## Ga₂InB₂As₅ in R3m, pressurized to 1.5 GPa
GGA-PBEsol results
remark: without LO-TO splitting
top optical phonon: 638 cm-1